Task: estimate the DFT-LDA result for Cd$_{2}$Ni$_{2}$NbTi [P-3m1].
Answer: near-Fermi-level density of states (DOS, window half-width ≈ 0.2 eV) 0.543 states/eV per atom

Q: What does DFT (PBEsol) give for Ni$_{3}$CoRu$_{4}$ [Imm2]?
A: The near-Fermi-level density of states (DOS, window half-width ≈ 0.2 eV) is 1.170 states/eV per atom, the spin polarization near the Fermi level is -3.40 % and the largest on-site spin moment is 1.011 Bohr magnetons.

Task: estimate the r2SCAN meta-GGA result for TiYBr$_{6}$ [Fm-3m].
Answer: near-Fermi-level density of states (DOS, window half-width ≈ 0.2 eV) 0.758 states/eV per atom, spin polarization near the Fermi level 100 % and largest on-site spin moment 0.921 Bohr magnetons

Q: What does mBEEF give for Ni$_{5}$Mn [P-62m]?
A: The near-Fermi-level density of states (DOS, window half-width ≈ 0.2 eV) is 0.725 states/eV per atom, the spin polarization near the Fermi level is -59.31 % and the largest on-site spin moment is 3.608 Bohr magnetons.

Task: estimate the LDA+SOC result for AlGa$_{2}$N$_{2}$P [P3m1].
Answer: near-Fermi-level density of states (DOS, window half-width ≈ 0.2 eV) 0.082 states/eV per atom

Task: estimate the WC result for Lu2Mo2C3 [C2/m] (+1.5% biaxial strain in the (001) plane, other dimensions held).
Answer: near-Fermi-level density of states (DOS, window half-width ≈ 0.2 eV) 0.329 states/eV per atom

Q: What does v2-sregTM give for MgSc4InC2 [P-6m2]?
A: The near-Fermi-level density of states (DOS, window half-width ≈ 0.2 eV) is 0.652 states/eV per atom.

Task: estimate the HSE06 hybrid DFT result for NaCl-type indium phosphide (under biaxial strain of -1% in the (001) plane).
Answer: near-Fermi-level density of states (DOS, window half-width ≈ 0.2 eV) 0.407 states/eV per atom, Fermi velocity averaged over the Fermi surface 8.265 10⁵ m/s, energy relative to the unstrained structure 1.636 meV/atom and mean in-plane stress σ$_{∥}$ (positive = tensile) -1.604 GPa